DFT results

According to DFT-r2SCAN, Ca2Rh3ZnGa4 in P-4m2 has a number of 4d electrons per rhodium atom in filled states of 8.6, an EF-referenced center of mass of the occupied Rh 4d partial DOS of -2.44 eV, a number of 3d electrons per zinc atom in filled states of 9.9, an EF-referenced center of mass of the occupied Zn 3d partial DOS of -7.68 eV, a number of 4s electrons per gallium atom in filled states of 1.3 and an EF-referenced center of mass of the occupied Ga 4s partial DOS of -6.81 eV.

At the DFT-r2SCAN level, Ca3La3Ge4 in Amm2 shows a number of 4p electrons per germanium atom in filled states of 3.3 and an EF-referenced center of mass of the occupied Ge 4p partial DOS of -1.72 eV.

According to DFT-r2SCAN, Ca5Pd2Ag2 in Cmce has a number of 4d electrons per palladium atom in filled states of 9.7, an EF-referenced center of mass of the occupied Pd 4d partial DOS of -2.87 eV, a number of 4d electrons per silver atom in filled states of 9.9 and an EF-referenced center of mass of the occupied Ag 4d partial DOS of -5.11 eV.

According to DFT-r2SCAN, TlGdMo2O8 in P-3m1 has a number of 4f electrons per gadolinium atom in filled states of 7.1, a centroid of the occupied Gd 4f PDOS (E_VBM = 0) of -1.93 eV, a number of 4d electrons per molybdenum atom in filled states of 3.4, a centroid of the occupied Mo 4d PDOS (E_VBM = 0) of -3.55 eV, a number of 2p electrons per oxygen atom in filled states of 4.7 and a centroid of the occupied O 2p PDOS (E_VBM = 0) of -1.83 eV.

At the r2SCAN+rVV10 level, C30H18F4 in P-1 shows a number of 2p electrons per carbon atom in filled states of 2.7, a centroid of the occupied C 2p PDOS (E_VBM = 0) of -5.56 eV, a number of 1s electrons per hydrogen atom in filled states of 0.7, a centroid of the occupied H 1s PDOS (E_VBM = 0) of -6.68 eV, a number of 2p electrons per fluorine atom in filled states of 5.2 and a centroid of the occupied F 2p PDOS (E_VBM = 0) of -7.07 eV.

According to DFT-r2SCAN, Sr2ScNi3As4 in P-4m2 has a number of 3d electrons per scandium atom in filled states of 1.9, an EF-referenced center of mass of the occupied Sc 3d partial DOS of -2.16 eV, a number of 3d electrons per nickel atom in filled states of 8.9, an EF-referenced center of mass of the occupied Ni 3d partial DOS of -1.72 eV, a number of 4s electrons per arsenic atom in filled states of 1.7 and an EF-referenced center of mass of the occupied As 4s partial DOS of -11.27 eV.

According to DFT-r2SCAN, TiTa2NbB4 in Pmm2 has a number of 3d electrons per titanium atom in filled states of 2.9, an EF-referenced center of mass of the occupied Ti 3d partial DOS of -2.00 eV, a number of 5d electrons per tantalum atom in filled states of 3.9, an EF-referenced center of mass of the occupied Ta 5d partial DOS of -2.86 eV, a number of 4d electrons per niobium atom in filled states of 4.1 and an EF-referenced center of mass of the occupied Nb 4d partial DOS of -2.94 eV.

According to r2SCAN+rVV10, PaO2I in Cmcm has a number of 5p electrons per iodine atom in filled states of 5.2 and a centroid of the occupied I 5p PDOS (E_VBM = 0) of -1.30 eV.